DFT results

Q: What does r²SCAN+rVV10 give for one triplet O2 molecule in amorphous-phase Nb2O5 (at one cell's bottleneck, in a ring of 6 Nb and 6 O atoms, centred 2.33 Å from the nearest atom of the undisturbed glass, closest contact O to O 2.57 Å) (remark: a learned potential made the glass; bonds of the glass change; the search can miss sites where the gas takes an electron or reacts)?
A: The hop length is 5.0 Å, the net displacement of the most displaced host atom in the barrier-crossing event is 0.7 Å, the activation energy for that single hop out of the shallower well (coarser computational settings) is 0.35 eV and the single-jump Ea from the more stable side (coarser settings) is 0.62 eV.

Task: estimate the r²SCAN+rVV10 result for one Ne atom in amorphous-phase ZrSiO4 (at one cell's bottleneck, in a ring of 2 Zr, 3 Si and 5 O atoms, centred 1.86 Å from the nearest atom of the undisturbed glass, closest contact Ne to O 2.29 Å) (remark: a learned potential made the glass).
Answer: hop length 4.6 Å, net displacement of the most displaced host atom in the barrier-crossing event 0.1 Å, activation energy for that single hop out of the shallower well (coarser computational settings) 1.24 eV and single-jump Ea from the more stable side (coarser settings) 1.28 eV